Pd2Si (P-62m), exactly stoichiometric | RPBE + transition-state theory with r²SCAN vibrations (remark: the same calculation in r2SCAN missed its lab check on diffusion in compounds; the vibrations may not be converged with the k-points; the crystal distorts easily, so it may depend on the cell; may be far off, as the crystal is nearly unstable; a lower path may exist) | log10 D_Pd (cm²/s) at 100 °C, ∥ c, net transport, not tracer: -25.3 | log10 D_Pd (cm²/s) at 300 °C, ∥ c, net transport, not tracer: -17.8 | log10 D_Pd (cm²/s) at 400 °C, ∥ c, net transport, not tracer: -15.9